Calculated properties

InGaZnO₄ (#10), complex formed by a gallium antisite on the zinc site and an oxygen self-interstitial, Ga and Zn ordered in rows, charge 0, spin 1/2, about C1 symmetry, nucleus: Ga with 5 O at 1.81 to 2.18 Å, 1.81 Å from the atom with the most spin by r²SCAN on HSE06 geometries (remark: this charge is never the stable one; the isotropic part lacks core polarization; in a test radical the isotropic part was over 25% off the all-electron value) -> A_iso(⁶⁹Ga) -71.3 MHz, dipolar hyperfine coupling T(⁶⁹Ga) (A∥ = A_iso + 2T) -1.03 MHz
monoclinic Ga₂O₃, gallium vacancy, charge -2, spin 1/2, on the Ga site with 4 O at a mean 1.84 Å, about Cs symmetry, nucleus: Ga with 6 O at 1.87 to 2.21 Å, part of the defect, 6.55 Å from the atom with the most spin by HSE06 (remark: the state is in doubt; the isotropic part lacks core polarization) -> A_iso(⁶⁹Ga) -0.58 MHz, dipolar hyperfine coupling T(⁶⁹Ga) (A∥ = A_iso + 2T) 0.07 MHz
zinc-blende GaAs (F-43m), N on As's site next to a vacancy of Ga, charge -2, spin 1/2, about C1 symmetry, nucleus: Ga with 4 As at 2.47 to 2.50 Å, 5.77 Å from the atom with the most spin by PBEsol on HSE06 geometries (remark: the isotropic part lacks core polarization) -> A_iso(⁶⁹Ga) 45.8 MHz, dipolar hyperfine coupling T(⁶⁹Ga) (A∥ = A_iso + 2T) 8.78 MHz
wurtzite GaN (P63mc), vacancy of Ga next to interstitial F, charge +1, spin 3/2, about C3v symmetry, nucleus: Ga with 4 N at 1.94 to 1.98 Å, 4.94 Å from the atom with the most spin by PBEsol on HSE06 geometries (remark: a state with opposed spins is lower; the ground state is unsure; the isotropic part lacks core polarization) -> A_iso(⁶⁹Ga) -3.57 MHz, dipolar hyperfine coupling T(⁶⁹Ga) (A∥ = A_iso + 2T) 0.37 MHz
zinc-blende GaP (F-43m), vacancy of Ga next to a vacancy of P, charge +1, spin 1/2, about Cs symmetry, nucleus: Ga with 4 P at 2.31 to 2.41 Å, 4.48 Å from the atom with the most spin, mean of 2 alike by DD-PBE0 on HSE06 geometries (remark: the isotropic part lacks core polarization) -> A_iso(⁶⁹Ga) -15.4 MHz, dipolar hyperfine coupling T(⁶⁹Ga) (A∥ = A_iso + 2T) -0.42 MHz
Si, complex formed by a substitutional gallium atom and a substitutional indium atom, charge -1, spin 1/2, about C3v symmetry, nucleus: Ga with 3 Si at 2.36 to 2.37 Å and 1 In at 2.68 Å, part of the defect and with the most spin by PBEsol on HSE06 geometries (remark: the isotropic part lacks core polarization) -> A_iso(⁶⁹Ga) 30.7 MHz, dipolar hyperfine coupling T(⁶⁹Ga) (A∥ = A_iso + 2T) 68.1 MHz